{"compound": "orthorhombic magnesium molybdenum nitride Mg3MoN3", "space_group": "#63", "method": "r2SCAN", "average second-order on-site IFC of Mg atoms [N/m]": 128, "average second-order on-site IFC of Mo atoms [N/m]": 368, "average second-order on-site IFC of N atoms [N/m]": 223}